Calculated properties

We ran PBE on In7P5As2 (C2) (C2 order with 43% unlike pairs) (remark: doubtful: it includes the strain energy of another functional's geometry) and found that its energy relative to the C2 ordering with 48% unlike pairs is -0.030 meV/atom.

We ran MACE-MPA-0+D3(BJ) (machine-learned potential) on Ga2Al5As7 (C2) (C2 order with 52% unlike pairs) and found that its energy relative to the C2 ordering with 48% unlike pairs is 0.623 meV/atom.